Calculated properties

Task: estimate the r2SCAN result for an In atom (bonded to 5 O; 3.33 Å from the defect) at interstitial H (charge -1; as H on metal; nearest metals Zn at 1.6 Å, Ga at 1.8 Å, In at 3.1 Å, In at 3.3 Å and In at 3.3 Å) in amorphous In-Ga-Zn oxide (In:Ga:Zn = 3:1:1) (remark: not checked against measurements; a learned potential made the glass; usually not the lowest form at this charge; without the cell's charged background, about 0.2 eV higher per unit of positive charge; with the core hole its sign may differ).
Answer: initial-state ΔBE(In 1s) vs. the In mean in the defect-free film 0.19 eV and initial-state In 1s core-level binding energy shift relative to the same atom in the defect-free structure 0.13 eV

Q: What does r2SCAN give for an In atom (bonded to 5 O; to 6 O without the defect; 2.59 Å from the defect) at an O vacancy holding two H (charge +2; as one H on metal and a hydroxyl; the missing O was bonded to 3 In and 1 Zn; nearest metals In at 2.2 Å, In at 2.4 Å, Zn at 2.5 Å, In at 3.1 Å and In at 3.2 Å) in amorphous 1:3:6 indium-gallium-zinc oxide (remark: not checked against measurements; a learned potential made the glass; without the cell's charged background, about 0.2 eV higher per unit of positive charge; with the core hole its sign may differ)?
A: The initial-state ΔBE(In 1s) vs. the In mean in the defect-free film is 0.66 eV and the initial-state In 1s core-level binding energy shift relative to the same atom in the defect-free structure is 0.93 eV.

Task: estimate the r2SCAN result for an In atom (bonded to 5 O; 2.98 Å from the defect) at an O vacancy with one H 3.6 Å away (charge -1; as H on metal; the missing O was bonded to 3 In and 1 Ga; the metals nearest to the vacant site are Ga at 1.3 Å, In at 1.7 Å, In at 2.6 Å, In at 2.6 Å and In at 3.7 Å) in amorphous In-Ga oxide (In:Ga = 3:1) (remark: not checked against measurements; a learned potential made the glass; metals trap two of the electrons, and in HSE06 such forms are almost never as stable as charge +1; without the cell's charged background, about 0.2 eV higher per unit of positive charge; with the core hole its sign may differ).
Answer: initial-state ΔBE(In 1s) vs. the In mean in the defect-free film -0.24 eV and initial-state In 1s core-level binding energy shift relative to the same atom in the defect-free structure -0.21 eV

Q: What does r2SCAN give for an In atom (bonded to 6 O; 2.60 Å from the defect) at interstitial H (charge +1; as a hydroxyl; nearest metals In at 2.5 Å, In at 2.5 Å, In at 2.6 Å, In at 2.9 Å and Ga at 3.0 Å) in In-Ga-O in the amorphous phase (In:Ga at. ratio 2:1) (remark: not checked against measurements; a learned potential made the glass; without the cell's charged background, about 0.2 eV higher per unit of positive charge; with the core hole its sign may differ)?
A: The initial-state ΔBE(In 1s) vs. the In mean in the defect-free film is -0.39 eV and the initial-state In 1s core-level binding energy shift relative to the same atom in the defect-free structure is 0.12 eV.

Q: What does r2SCAN give for an In atom (neighbours O at 2.02, 2.06, 2.06, 2.15 and 2.47 Å; nearest metal In at 3.31 Å; 3.27 Å from the defect) at interstitial H (charge +1; as a hydroxyl; nearest metals In at 2.6 Å, In at 2.7 Å, In at 3.1 Å, In at 3.3 Å and In at 3.4 Å) in In2O3 (amorphous) (remark: not checked against measurements; a learned potential made the glass; includes a lasting rearrangement of the glass; without the cell's charged background, about 0.2 eV higher per unit of positive charge; with the core hole its sign may differ)?
A: The initial-state ΔBE(In 1s) vs. the In mean in the defect-free film is 0.00 eV and the initial-state In 1s core-level binding energy shift relative to the same atom in the defect-free structure is 0.21 eV.

Task: estimate the r2SCAN result for an In atom (bonded to 6 O; 3.00 Å from the defect) at interstitial H (charge +1; as a hydroxyl; nearest metals Ga at 2.5 Å, Ga at 2.5 Å, Zn at 2.9 Å, In at 3.0 Å and In at 3.9 Å) in amorphous In-Ga-Zn oxide (In:Ga:Zn = 1:2:1) (remark: not checked against measurements; a learned potential made the glass; without the cell's charged background, about 0.2 eV higher per unit of positive charge; with the core hole its sign may differ).
Answer: initial-state ΔBE(In 1s) vs. the In mean in the defect-free film 0.15 eV and initial-state In 1s core-level binding energy shift relative to the same atom in the defect-free structure 0.12 eV

Task: estimate the r2SCAN result for an In atom (neighbours O at 2.11, 2.12, 2.14 and 2.19 Å; H at 1.82 Å; nearest metal Zn at 2.95 Å; 1.82 Å from the defect) at interstitial H (charge -1; as H on metal; nearest metals In at 1.8 Å, Zn at 2.0 Å, Ga at 2.7 Å, In at 2.8 Å and Zn at 2.9 Å) in amorphous In-Ga-Zn oxide (In:Ga:Zn = 3:1:2) (remark: not checked against measurements; a learned potential made the glass; usually not the lowest form at this charge; includes a lasting rearrangement of the glass; without the cell's charged background, about 0.2 eV higher per unit of positive charge; with the core hole its sign may differ).
Answer: initial-state ΔBE(In 1s) vs. the In mean in the defect-free film 0.04 eV and initial-state In 1s core-level binding energy shift relative to the same atom in the defect-free structure -0.11 eV

Q: What does r2SCAN give for an In atom (bonded to 5 O; 2.99 Å from the defect) at an O vacancy (charge 0; the missing O was bonded to 2 In and 1 Zn; nearest metals In at 1.7 Å, In at 2.2 Å, Zn at 2.4 Å, In at 3.0 Å and In at 3.1 Å) in amorphous In-Ga-Zn oxide (In:Ga:Zn = 2:1:3) (remark: not checked against measurements; a learned potential made the glass; with the core hole its sign may differ)?
A: The initial-state ΔBE(In 1s) vs. the In mean in the defect-free film is -0.10 eV and the initial-state In 1s core-level binding energy shift relative to the same atom in the defect-free structure is 0.12 eV.